DFT results

formula; space group; system; functional; calculated bowing parameter b of the energy gap [eV]
PbSe0.257Po0.743; Fm-3m; random alloy; HSE06; -0.52
Cu2.25Ag0.75AsS4; Pmn2_1; randomly mixed alloy; HSE06; 0.62